First-principles data

Task: estimate the DFT-r2SCAN result for ZnO in P63mc (wurtzite structure, in shear on (10-10) along [0001], other stresses relaxed).
Answer: minimum eigenvalue of the acoustic tensor at 21% shear strain 17.0 GPa and minimum eigenvalue of the acoustic tensor at 28% shear strain 4.6 GPa

Task: estimate the DFT-r2SCAN result for W in Im3̄m, #229 (under a constant hydrostatic pressure of 8 GPa, in tension along [111], other stresses relaxed, stress and strain counted from the hydrostatic state).
Answer: effective elastic modulus of the slowest sound wave at tensile strain ε = 22.5% 40.8 GPa

Q: What does DFT-r2SCAN give for indium phosphide (InP) in F4̄3m, #216 (under a constant hydrostatic pressure of 8 GPa, in tension along [100], other stresses relaxed, stress and strain counted from the hydrostatic state) (remark: past the first instability in r2SCAN)?
A: The effective elastic modulus of the slowest sound wave at tensile strain ε = 20% is -0.9 GPa and the effective elastic modulus of the slowest sound wave at tensile strain ε = 30% is -6.1 GPa.

Q: What does DFT-r2SCAN give for gallium oxide (Ga₂O₃) in C2/m, #12 (β-gallia-type structure, axes b < c < a, β = 104°, in tension along [010], other stresses relaxed) (remark: past the first instability in r2SCAN)?
A: The effective elastic modulus of the slowest sound wave at tensile strain ε = 10% is -22.5 GPa and the effective elastic modulus of the slowest sound wave at tensile strain ε = 15% is -658.2 GPa.